Q: What does r2SCAN+rVV10 give for Cd3Al2F12 (Ia-3d, No. 230)?
A: The formation energy is -3.11 eV/atom.

Task: estimate the r2SCAN+rVV10 result for TeO3 (Cmcm).
Answer: formation energy -1.00 eV/atom
As measured, TeO3 (R-3c) has a formation enthalpy of -83.6 kcal/mol, or -0.906 eV/atom.

Q: What does r2SCAN meta-GGA give for Cu2GaS3 (Fdd2)?
A: The net magnetic moment is 0.00 μB/atom.

Task: estimate the r2SCAN+rVV10 result for Rb2CuTaSe4 (Fddd, No. 70).
Answer: density 5.02 g/cm³ and cohesive energy 4.23 eV/atom

Task: estimate the r2SCAN meta-GGA result for La3GdW6O23S (P1, No. 1).
Answer: bulk modulus 59 GPa

Q: What does HSE06 hybrid DFT give for SrPdTe (P213, No. 198)?
A: The calculated band gap is 1.03 eV.

Q: What does HSE06 hybrid DFT give for Ag2CuVO4 (Cc, No. 9)?
A: The calculated least direct gap is 2.20 eV and the calculated band gap with spin-orbit coupling is 2.02 eV.

Task: estimate the r2SCAN meta-GGA result for a (311) slab of Mn6B5C (Amm2, No. 38).
Answer: surface energy 2.17 J/m2

Task: estimate the r2SCAN meta-GGA result for a (010) slab of Sc4TaC4 (C2/m, No. 12).
Answer: work function 2.72 eV

Task: estimate the r2SCAN meta-GGA result for CaFeO2 (R-3m, No. 166).
Answer: calculated band gap 0.98 eV

Q: What does r2SCAN meta-GGA give for NaSr3AlSb2Se2 (P2/m, No. 10)?
A: The net magnetic moment is 0.00 μB/atom.

Q: What does r2SCAN meta-GGA give for the (012) surface of Zr2Fe2GeSi (Pmc21)?
A: The surface energy is 2.43 J/m2.

Task: estimate the r2SCAN+rVV10 result for RbK28Li3Si32 (R-3, No. 148) (non-spin-polarized).
Answer: volume 30.7 Å³/atom

Q: What does r2SCAN+rVV10, against HSE06's band edges give for lithium at the magnesium position in Cs2Mg3Te4 (Ibam, No. 72)?
A: The defect's acceptor level, above the valence-band top is 0.82 eV, the defect's deepest level, from the nearer band edge is 0.82 eV, the peak energy of the acceptor's emission is 1.80 eV and the defect's classical barrier to capture is 1.04 eV.

Q: What does r2SCAN+rVV10 give for a (0001) slab of Hf2CO2 (P-3m1, No. 164)?
A: The surface energy is 0.76 J/m2.

Q: What does r2SCAN meta-GGA give for TlMgF3 (thallium magnesium fluoride) (P63/mmc, No. 194)?
A: The density is 6.75 g/cm³, the energy above competing phases is 1 meV/atom and the cohesive energy is 4.35 eV/atom.

Q: What does r2SCAN+rVV10 give for Sr2SnSe4 (Ama2)?
A: The volume is 30.2 Å³/atom.

Task: estimate the r2SCAN meta-GGA result for Ta3Ru8Al7 (Cmmm, No. 65).
Answer: net magnetic moment 0.00 μB/atom

Q: What does r2SCAN meta-GGA give for B2 rhodium aluminide?
A: The volume is 13.2 Å³/atom.

Task: estimate the r2SCAN meta-GGA result for Ga15BiAs16 (I-43m, No. 217).
Answer: volume 23.5 Å³/atom

Q: What does r2SCAN meta-GGA give for Co2RhPt (P2/m, No. 10)?
A: The volume is 12.9 Å³/atom.

Task: estimate the r2SCAN+rVV10 result for InMo3O6 (P21/m, No. 11).
Answer: formation energy -1.81 eV/atom

Task: estimate the DFT (PBEsol) result for Mg2Ti2Pt3 (I4/mmm, No. 139).
Answer: formation energy -0.74 eV/atom

Task: estimate the r2SCAN meta-GGA result for a (100) slab of Cd4GeS6 (cadmium thiogermanate) (Cc, No. 9).
Answer: surface energy 0.41 J/m2